First-principles data

Within r2SCAN meta-GGA, LaNiP2 (I-4m2) is found to have an interband ε2 (0.5 eV) of 34, an interband ε2 (0.75 eV) of 28, an interband ε2 (1 eV) of 12, an interband ε2 (1.25 eV) of 9.5, an interband ε2 (1.5 eV) of 10 and an interband ε2 (2 eV) of 12.
Within r2SCAN meta-GGA, Co2CrGa (P4/mmm) is found to have an interband ε2 (0.5 eV) of 26, an interband ε2 (0.75 eV) of 30, an interband ε2 (1 eV) of 29, an interband ε2 (1.25 eV) of 22, an interband ε2 (1.5 eV) of 25 and an interband ε2 (2 eV) of 26.
Within r2SCAN meta-GGA, AgAsSeS (Pm) is found to have an interband ε2 (3 eV) of 11 and an interband ε2 (5 eV) of 8.7.
BaZnAlSi2 (I-4m2) was studied in r2SCAN meta-GGA, where its interband ε2 (0.5 eV) equals 26, its interband ε2 (0.75 eV) equals 36, its interband ε2 (1 eV) equals 20, its interband ε2 (1.25 eV) equals 19, its interband ε2 (1.5 eV) equals 15 and its interband ε2 (2 eV) equals 26.